{"formula": "CoN2Zr4", "sg": "Cmcm", "xc": "r2SCAN", "modulus of elasticity in shear [GPa]": 111, "modulus of elasticity in tension [GPa]": 276}
{"formula": "LaMn2P2", "sg": "I4/mmm", "case": "(103) face", "xc": "r2SCAN", "surface energy per unit area [J/m²]": 0.9}
{"formula": "As2InSe6", "sg": "C2/c", "xc": "r2SCAN+rVV10", "mean atomic volume [Å3/atom]": 31}
{"formula": "As3Ca2PSi2", "sg": "C2", "case": "(30-1) face", "xc": "r2SCAN", "surface energy per unit area [J/m²]": 0.7}
{"formula": "Li2Nb4O11", "sg": "R-3c", "xc": "r2SCANh, of the electrons alone, at long wavelengths", "linear birefringence": 0.068, "RI": 2.262}
{"formula": "LiPF6", "sg": "R-3", "xc": "HSE06", "calculated smallest direct gap [eV]": 10.97}
{"formula": "CaLaGa3S7", "sg": "P21", "xc": "BSE on r2SCAN", "sulfur K-edge XANES linear dichroic signal [Mb]": 0.32, "E_CBM − E_peak for the first S K-edge XANES peak (BSE) [eV]": -2.2}
{"formula": "ordered PtSe0.25S0.75", "sg": "P-4m2", "xc": "r2SCAN+rVV10", "lattice thermal conductivity κ_a at 300 K from r2SCAN BTE calculations [W/m·K]": 49.31, "BTE-calculated b-direction phonon thermal conductivity κ_ph at 300 K in r2SCAN [W/m·K]": 49.31, "κ_ph ∥ c (300 K, BTE, r2SCAN) [W/m·K]": 35.59, "mean free path above which phonons carry half of the heat at 300 K (Boltzmann transport, r²SCAN) [nm]": 146.7, "direction-averaged phonon thermal conductivity of the isotopically pure crystal at 300 K from the Boltzmann transport equation with r2SCAN [W/m·K]": 45.77, "relative weight of four-phonon processes in the scattering of heat-conducting phonons at 300 K (r2SCAN Boltzmann transport) [%]": 7.4}
{"formula": "Ga2GeTe", "sg": "I-42d", "xc": "r2SCAN", "lattice thermal conductivity κ_a at 300 K from r2SCAN BTE calculations [W/m·K]": 10.12, "BTE-calculated b-direction phonon thermal conductivity κ_ph at 300 K in r2SCAN [W/m·K]": 10.12, "κ_ph ∥ c (300 K, BTE, r2SCAN) [W/m·K]": 9.20, "mean free path above which phonons carry half of the heat at 300 K (Boltzmann transport, r²SCAN) [nm]": 91.9, "direction-averaged phonon thermal conductivity of the isotopically pure crystal at 300 K from the Boltzmann transport equation with r2SCAN [W/m·K]": 10.10, "relative weight of four-phonon processes in the scattering of heat-conducting phonons at 300 K (r2SCAN Boltzmann transport) [%]": 10.0}
{"formula": "ordered Hf0.5Zr1.5N", "sg": "Amm2", "case": "(111) face", "xc": "r2SCAN", "surface energy per unit area [J/m²]": 2.4}
{"formula": "S3Sr2Zn", "sg": "Pnma", "xc": "r2SCAN", "calculated smallest direct gap [eV]": 2.80}
{"formula": "Sr4SeS3", "sg": "C2/m", "xc": "r2SCAN", "ε_elec from r2SCAN": 4.38}
{"formula": "BaO3Zn2", "sg": "Immm", "xc": "r2SCAN", "mass per unit volume [g/cm3]": 6.57, "formation energy ΔE_cp relative to the most competing phases [meV/atom]": 23, "cohesive energy (E_coh) [eV per atom]": 4.26}
{"formula": "rhodium bromide (RhBr3)", "sg": "P6_3/mcm", "case": "(21-30) face", "xc": "r2SCAN+U+rVV10", "surface energy per unit area [J/m²]": 0.1}
{"formula": "Co2Ga3Sr", "sg": "Cmcm", "xc": "r2SCAN", "net magnetic moment μ [μ_B/atom]": 0.0}
{"formula": "AsO2Zr2", "sg": "I4/mmm", "xc": "r2SCAN", "calculated E_g [eV]": 0.4}